Computed values

When Hf on Si's site in β-Si3N4 (P63/m) (neutral) is calculated with HSE06 (partly with r2SCAN force constants) + T-matrix (remark: not checked against measurements; this method makes the pure crystal's conductivity far too high), the lowest resonant phonon-scattering frequency (sharp or broad, from the scattering phase shifts) is 2.8 THz. We ran LAK on r2SCAN geometries on a Ga atom (bonded to 4 O and 1 H; to 5 O without the defect; 1.79 Å from the defect) at an O vacancy holding one H (charge +1; as H on metal; the missing O was bonded to 2 Ga and 2 Zn; nearest metals Zn at 1.9 Å, Ga at 1.9 Å, Zn at 2.4 Å, Ga at 2.4 Å and Zn at 3.4 Å) in amorphous Ga-Zn oxide (Ga:Zn = 2:1) (remark: such values missed their lab check; a learned potential made the glass) and found that its quadrupole coupling C_Q of ⁷¹Ga is -20.5 MHz. When an isolated 1.28 nm thick (0001) slab of WC (P-6m2) (9 atomic layers thick, W-terminated top and bottom, top side covered with 6.8 ordered N adatoms per nm², current in the [1-100] direction at 300 K) is calculated with PBEsol + non-self-consistent spin-orbit coupling on rescaled r2SCAN geometries (remark: not checked against measurements), the ballistic conductance per width (Fermi level shifted by -0.2 eV) is 7.62 G₀/nm, the ballistic conductance per width (Fermi level shifted by -0.1 eV) is 7.83 G₀/nm, the ballistic conductance per width (Fermi level shifted by +0.1 eV) is 6.84 G₀/nm and the ballistic conductance per width (Fermi level shifted by +0.2 eV) is 5.85 G₀/nm. When an In atom (with a share of the trapped electrons; neighbours O at 2.16, 2.18, 2.19, 2.25 and 2.53 Å; nearest metal In at 2.85 Å; 3.92 Å from the defect) at interstitial H (charge -1; as a hydroxyl; nearest metals In at 2.6 Å, In at 2.7 Å, In at 2.8 Å, In at 3.5 Å and In at 3.6 Å) in In2O3 in the amorphous state is calculated with LAK on r2SCAN geometries (remark: such values missed their lab check, which had only other elements; a learned potential made the glass; the structure isn't a minimum in HSE06; it may ionize in a larger cell; metals trap two of the electrons, and in HSE06 such forms are almost never as stable as charge +1; includes a lasting rearrangement of the glass), the quadrupole coupling C_Q of ¹¹⁵In is -160 MHz and the field-gradient asymmetry η is 0.77. We ran RPBE on Sb_2 cluster on the clean distorted cubic TaN(100) surface (minimum-energy configuration found, non-reacted with the surface) (remark: the same calculation in r2SCAN+rVV10 missed its lab check; a soft, vacancy-free slab, unlike the real crystal) and found that its binding energy per atom against isolated adatoms (positive if bound) is 0.37 eV and its energy to detach one atom as an isolated adatom is 0.74 eV. We ran RPBE//rev-vdW-DF2 on Al(CH3)3* → Al(CH3)2* + CH3* on Ru(10-15) with 7.4 CH3/nm² preadsorbed (in-plane cell area 1.35 nm²) (remark: the layer rearranges into a higher form than its reference, and a lower one may exist; any barrier to entering the layer is left out) and found that its energy of the transition state relative to the gas-phase reactant is 1.37 eV. When Rh(hfac)(CO)2 adsorbed on Rh(111) precovered with 5.7 NH per nm² (1.57 nm² cell, hfac: hexafluoroacetylacetonate) is calculated with optB88-vdW//rev-vdW-DF2 (remark: the same calculation in rev-vdW-DF2 missed its lab check on clean surfaces), the adsorption energy (negative if bound) is -2.93 eV and the change in adsorption energy from the clean surface (positive if weaker) is 0.48 eV. When a C atom (in C6H15O3Ti; bonded to H, O and 2 C; one of 2 alike) of the adsorbed product of the step O-Ti(OiPr)3* + H2O → O-Ti(OH)(OiPr)2* + iPrOH (earlier: Ti(OiPr)4 binds at O-H and loses OiPr as iPrOH) on amorphous InGaZnO4 bearing 6.9 OH groups per square nanometer (0.86 nm⁻² coverage) is calculated with PBEsol ΔSCF on r2SCAN+rVV10 geometries (remark: not checked against measurements; one small patch, and a learned potential made the glass; the surface is metastable, as it has a lower form; the product may have lower forms), the core-level C 1s binding-energy shift (relative to C bonded to H, O and 2 C in gaseous Ti(OiPr)4) is -0.42 eV.